We ran r²SCAN on Tl2SrSe2 in R-3m and found that its density is 6.67 g/cm^3, its formation energy ΔEcp relative to the most competing phases is 4 meV/atom and its E_coh is 3.42 eV/atom.
We ran r2SCAN+U on uvarovite garnet Ca3Cr2Si3O12 and found that its density is 3.84 g/cm^3 and its formation energy ΔEcp relative to the most competing phases is -31 meV/atom. Experimentally, it has a density of 3.78 g/cm³ (garnet).